Calculated properties

compound; space group; case; method; remark; smallest-magnitude principal value of the ²⁹Si hyperfine tensor [MHz]; middle principal silicon-29 HFC value by magnitude [MHz]; largest-magnitude principal value of the ²⁹Si hyperfine tensor [MHz]
4H-carborundum; #186; complex of a S-on-C substitution and a vanadium-on-Si substitution, 4H polytype, charge +1, spin 1, on the quasi-cubic site of C and the quasi-cubic site of Si, about C3v symmetry, nucleus: Si with 4 C at 1.84 to 1.90 Å, 3.16 Å from the atom with the most spin, mean of 6 alike; hybrid DFT (HSE06); the isotropic part lacks core polarization; -5.02; -5.52; -6.93